DFT results

compound	symmetry	system	theory	remark	result
TaNbO5	P2/m	biaxially strained by +2.4% in the (001) plane, cell otherwise fixed	r²SCAN	-	average distance from each atom to its closest neighbor 1.858 Å; minimum distance from O to its nearest neighbors 1.802 Å; distance from oxygen to the furthest atom in its first coordination sphere 1.934 Å
h-BN	P63/mmc	+3.6% shear deformation between [1-100] and [11-20]	rev-vdW-DF2	-	average distance from each atom to its closest neighbor 1.437 Å; minimum distance from B to its nearest neighbors 1.437 Å; distance from boron to the furthest atom in its first coordination sphere 1.464 Å
FePb2TaO6	Fm-3m	-3% strain along [001], no Poisson relaxation	GGA-PBE	not the ground state	average distance from each atom to its closest neighbor 2.142 Å; minimum distance from O to its nearest neighbors 1.948 Å; distance from oxygen to the furthest atom in its first coordination sphere 2.043 Å
Ga3As2Sb	P3m1	using the In3As2Sb cell parameters	r²SCAN	-	average distance from each atom to its closest neighbor 2.655 Å; average nearest-neighbor distance at the 4-coordinate Ga site 2.713 Å
NiCdInZn	P4mm	on the lattice of PtCdInZn	GGA-PBEsol	-	average distance from each atom to its closest neighbor 2.751 Å; average nearest-neighbor distance at the 10-coordinate Ni site 2.844 Å
beta-BiI	C2/m	+2.25% strain along [100], no Poisson relaxation	PBE+D3(BJ)	-	average distance from each atom to its closest neighbor 3.095 Å; minimum distance from I to its nearest neighbors 3.118 Å; distance from iodine to the furthest atom in its first coordination sphere 3.136 Å
Ga2S2Se	Imm2	biaxially strained by +2.4% in the (100) plane, cell otherwise fixed	GGA-PBE	-	average distance from each atom to its closest neighbor 2.375 Å; minimum distance from Ga to its nearest neighbors 2.374 Å; distance from gallium to the furthest atom in its first coordination sphere 2.386 Å
BiSbSe3	-	isolated sheet	GGA-PBEsol	-	average distance from each atom to its closest neighbor 2.806 Å; vertical distance between the top and bottom atoms 6.928 Å; a-axis lattice constant 4.053 Å; unit-cell parameter b 7.040 Å; mean radius of the first coordination shell around the selenium site 2.916 Å
HfTiSi4	Amm2	-3.6% biaxial strain in the (010) plane, other dimensions held	GGA-PBE	-	average distance from each atom to its closest neighbor 2.488 Å; minimum distance from Hf to its nearest neighbors 2.614 Å; distance from hafnium to the furthest atom in its first coordination sphere 2.951 Å
LaAl2C	P6222	using the LaAl2B cell parameters	GGA-PBE	-	average distance from each atom to its closest neighbor 2.418 Å; average nearest-neighbor distance at the 4-coordinate C site 2.182 Å
AgHgI2	-	isolated sheet	GGA-PBE	-	average distance from each atom to its closest neighbor 2.863 Å; vertical distance between the top and bottom atoms 3.794 Å; a-axis lattice constant 4.462 Å; unit-cell parameter b 9.782 Å; average nearest-neighbor distance at the 8-coordinate Hg site 3.560 Å
InVC2	R3m	+4.5% biaxial strain in the (11-20) plane, other dimensions held	GGA-PBEsol	-	average distance from each atom to its closest neighbor 1.983 Å; minimum distance from V to its nearest neighbors 1.822 Å; distance from vanadium to the furthest atom in its first coordination sphere 2.105 Å
Co4Al3Fe	P4/mmm	biaxially strained by +3% in the (100) plane, cell otherwise fixed	GGA-PBE	-	average distance from each atom to its closest neighbor 2.512 Å; minimum distance from Co to its nearest neighbors 2.498 Å; distance from cobalt to the furthest atom in its first coordination sphere 2.980 Å
Si2N2O	Cmc21	-3% biaxial strain in the (010) plane, other dimensions held	GGA-PBEsol	-	average distance from each atom to its closest neighbor 1.655 Å; minimum distance from Si to its nearest neighbors 1.621 Å; distance from silicon to the furthest atom in its first coordination sphere 1.720 Å
MnTiO3	R3c	+3% biaxial strain in the (0001) plane, other dimensions held	r²SCAN	-	average distance from each atom to its closest neighbor 1.936 Å; minimum distance from Ti to its nearest neighbors 1.878 Å; distance from titanium to the furthest atom in its first coordination sphere 1.878 Å
TiGeO4	Cmmm	using the SiGeO4 cell parameters	GGA-PBEsol	-	average distance from each atom to its closest neighbor 1.825 Å; average nearest-neighbor distance at the 6-coordinate Ti site 1.866 Å
MgCd2ZnO4	Cm	-2.25% strain along [100], no Poisson relaxation	GGA-PBEsol	-	average distance from each atom to its closest neighbor 2.003 Å; minimum distance from Mg to its nearest neighbors 1.931 Å; distance from magnesium to the furthest atom in its first coordination sphere 2.027 Å
Heusler MnFe2Al	-	using the MnFe2Si cell parameters	GGA-PBEsol	-	average distance from each atom to its closest neighbor 2.391 Å; average nearest-neighbor distance at the 8-coordinate Al site 2.391 Å
ZrBr	R-3m	biaxially strained by +2.4% in the (0001) plane, cell otherwise fixed	PBE+D3(BJ)	-	average distance from each atom to its closest neighbor 2.778 Å; minimum distance from Zr to its nearest neighbors 2.778 Å; distance from zirconium to the furthest atom in its first coordination sphere 3.099 Å
InGaAlSb3	P3m1	+2.25% uniaxial strain along [1-100], other dimensions held	GGA-PBEsol	-	average distance from each atom to its closest neighbor 2.695 Å; minimum distance from Sb to its nearest neighbors 2.669 Å; distance from antimony to the furthest atom in its first coordination sphere 2.824 Å
Co2Au3	R-3m	using the Co2Cu3 cell parameters	GGA-PBE	-	average distance from each atom to its closest neighbor 2.509 Å; average nearest-neighbor distance at the 12-coordinate Au site 2.556 Å
KMgSb	P4/nmm	biaxially strained by -4.5% in the (001) plane, cell otherwise fixed	LDA	-	average distance from each atom to its closest neighbor 3.018 Å; minimum distance from K to its nearest neighbors 3.399 Å; distance from potassium to the furthest atom in its first coordination sphere 3.663 Å
RuFe2Ni	P4/mmm	+3% strain along [001], no Poisson relaxation	GGA-PBEsol	-	average distance from each atom to its closest neighbor 2.474 Å; minimum distance from Ru to its nearest neighbors 2.543 Å; distance from ruthenium to the furthest atom in its first coordination sphere 2.676 Å
Y2O2Se	P-3m1	using the La2O2Se cell parameters	GGA-PBEsol	-	average distance from each atom to its closest neighbor 2.440 Å; average nearest-neighbor distance at the 4-coordinate Y site 2.369 Å
Au2PbP2	Cmcm	biaxially strained by +1.5% in the (001) plane, cell otherwise fixed	GGA-PBEsol	-	average distance from each atom to its closest neighbor 2.412 Å; minimum distance from Pb to its nearest neighbors 2.918 Å; distance from lead to the furthest atom in its first coordination sphere 3.299 Å
Sn3S4Se2	-	isolated sheet, +0.5% in-plane biaxial strain	GGA-PBEsol	-	average distance from each atom to its closest neighbor 2.605 Å; vertical distance between the top and bottom atoms 3.096 Å; minimum distance from Se to its nearest neighbors 2.685 Å; distance from selenium to the furthest atom in its first coordination sphere 2.700 Å
Cs2ZrBr3I3	R3m	biaxially strained by +3% in the (0001) plane, cell otherwise fixed	r²SCAN	-	average distance from each atom to its closest neighbor 3.032 Å; minimum distance from I to its nearest neighbors 2.904 Å; distance from iodine to the furthest atom in its first coordination sphere 2.904 Å
infinite-layer CaFeO2	P4/mmm	using the CaCuO2 cell parameters	GGA-PBE	-	average distance from each atom to its closest neighbor 2.083 Å; average nearest-neighbor distance at the 4-coordinate Fe site 1.939 Å
GeBiScTe4	-	isolated sheet	r²SCAN	-	average distance from each atom to its closest neighbor 2.963 Å; vertical distance between the top and bottom atoms 10.67 Å; a-axis lattice constant 4.269 Å; average nearest-neighbor distance at the 6-coordinate Sc site 2.983 Å
hexagonal La2O3	-	biaxially strained by +2.25% in the (0001) plane, cell otherwise fixed	GGA-PBEsol	-	average distance from each atom to its closest neighbor 2.463 Å; minimum distance from La to its nearest neighbors 2.392 Å; distance from lanthanum to the furthest atom in its first coordination sphere 2.747 Å
Fe8Co5Ni3	P2/m	biaxially strained by +1.6% in the (001) plane, cell otherwise fixed	GGA-PBE	-	average distance from each atom to its closest neighbor 2.481 Å; minimum distance from Co to its nearest neighbors 2.479 Å; distance from cobalt to the furthest atom in its first coordination sphere 3.118 Å
CdBi4Te7	P-3m1	using the GeBi4Te7 cell parameters	rev-vdW-DF2	-	average distance from each atom to its closest neighbor 3.082 Å; average nearest-neighbor distance at the 6-coordinate Cd site 3.036 Å